DFT results

* rutile VO2: revPBE net magnetic moment 0.33 μB per atom
* Co, (111) slab, ~10 Å thick, outermost Co replaced by Fe: LDA net magnetic moment 1.78 μB per atom